InGaZnO4 (amorphous, quench rate = 270 K/ps), In atom (bonded to 5 O at 2.04 to 2.25 Å), defect-free, quenched sample 1; r2SCAN with semicore states (remark: such values missed their lab check, which had only other elements; a learned potential made the glass); ¹¹⁵In NQCC (C_Q) -247 MHz